{"compound": "the gas-phase dissociative electron attachment e⁻ + Co(PF3)3 → Co(PF3)2 + PF3⁻", "method": "r2SCAN-D4//ωB97X-D3(BJ)", "remark": "not checked against measurements; the double hybrid and the other functionals disagree", "Eth (thermochemical, 0 K) [eV]": 1.97}
{"compound": "gas-phase dissociative electron attachment e⁻ + SiMe3(iBu) → SiMe2(iBu) + CH3⁻", "method": "r2SCAN-D4//ωB97X-D3(BJ)", "remark": "not checked against measurements", "Eth (thermochemical, 0 K) [eV]": 3.71}
{"compound": "gas-phase DEA reaction As(O)H + e⁻ → AsH⁻ + O", "method": "r2SCAN-D4//ωB97X-D3(BJ)", "remark": "not checked against measurements", "Eth (thermochemical, 0 K) [eV]": 3.51}
{"compound": "ion-pair production in the gas phase (e + CaH2 → CaH⁺ + H⁻ + e)", "method": "B2GP-PLYP-D3(BJ)//ωB97X-D3(BJ)", "remark": "not checked against measurements", "Eth (thermochemical, 0 K) [eV]": 7.56}
{"compound": "gas-phase dissociative ionization e⁻ + ZnEt2(py) → ZnEt2 + pyridine⁺ + 2 e⁻", "system": "py: pyridine", "method": "ωB97M-V//ωB97X-D3(BJ)", "remark": "not checked against measurements", "Eth (thermochemical, 0 K) [eV]": 9.54}
{"compound": "gas-phase electron-impact dissociative ionization CF3CF2CHF2 + e⁻ → CF3⁺ + CHF2CF2 + 2e⁻", "system": "parent molecule: 1,1,1,2,2,3,3-heptafluoropropane", "method": "ωB97M-V//ωB97X-D3(BJ)", "Eth (thermochemical, 0 K) [eV]": 12.97}
{"compound": "gas-phase dissociative ionization e⁻ + CuCl(NCMe) → Cu(NCMe)⁺ + Cl + 2 e⁻", "system": "NCMe: acetonitrile", "method": "r2SCAN-D4//ωB97X-D3(BJ)", "remark": "not checked against measurements", "Eth (thermochemical, 0 K) [eV]": 11.04}
{"compound": "gas-phase dissociative electron attachment e⁻ + (SiMe2OMe)2O → (CH3)2SiOSi(CH3)2OCH3 + OCH3⁻", "system": "parent molecule: 1,3-dimethoxytetramethyldisiloxane", "method": "ωB97M-V//ωB97X-D3(BJ)", "remark": "not checked against measurements", "Eth (thermochemical, 0 K) [eV]": 3.80}
{"compound": "gas-phase dissociative ionization e⁻ + HfBr(NMe2)3 → HfBr(NMe2)2⁺ + NMe2 + 2 e⁻", "method": "PBE0-D3(BJ)//ωB97X-D3(BJ)", "remark": "not checked against measurements", "Eth (thermochemical, 0 K) [eV]": 10.02}
{"compound": "gas-phase reaction e + InH3(C2H4) → InH3⁺ + C2H4 + 2e (dissociative ionization, cation as a weakly bound fragment complex)", "method": "B2GP-PLYP-D3(BJ)//ωB97X-D3(BJ)", "remark": "not checked against measurements", "Eth (thermochemical, 0 K) [eV]": 9.83}
{"compound": "appearance of I⁺ from gaseous SiF2I under electron impact (co-products: SiF2 + 2 e⁻)", "method": "PBE0-D3(BJ)//ωB97X-D3(BJ)", "remark": "not checked against measurements", "Eth (thermochemical, 0 K) [eV]": 11.75}
{"compound": "gas-phase dissociative ionization e⁻ + NiCl2(cod) → NiCl(cod)⁺ + Cl + 2 e⁻", "system": "cod: 1,5-cyclooctadiene", "method": "r2SCAN-D4//ωB97X-D3(BJ)", "remark": "not checked against measurements; a ground state's spin is unsure", "Eth (thermochemical, 0 K) [eV]": 10.12}